DFT results

free-standing (100) slab of polar orthorhombic (Pca21) Hf0.5Zr0.5O2 with 6 cation layers, polar axis c, Hf and Zr in alternate planes, at +1.5% biaxial strain, bare by r2SCAN on r2SCAN+rVV10 geometries (remark: not checked against measurements; it may have no barrier to the lower form; only metastable) -> γ_surf (mean of both faces, relative to the equally strained crystal) 1.59 J/m^2, total energy referenced to the zero-strain bulk monoclinic phase (space group P21/c) 502.8 meV per cation, ΔE_vac (P+ surface minus P− surface) -0.17 eV
unsupported (-111) nanosheet comprising 5 cationic layers of m-ZrO2 (P21/c), with 4 HF taken up on each face per 44 Å² cell by one-shot HSE06 on r2SCAN+rVV10 orbitals and geometries (remark: not checked against measurements) -> γ_surf (mean of both faces, relative to the crystal and free HF at 0 K) -0.94 J/m^2, relative energy (references: bulk monoclinic P21/c and free HF, 0 K) -259.9 meV per cation, [E(slab + n HF) − E(bare slab) − n E(HF)]/n -1.372 eV